Calculated properties

Calculations on HfTi₂TaO₈ in #44 (lattice fixed to that of HfTi₂VO₈) with r2SCAN+rVV10 yield a net magnetic moment μ of 0.1 Bohr magnetons per atom.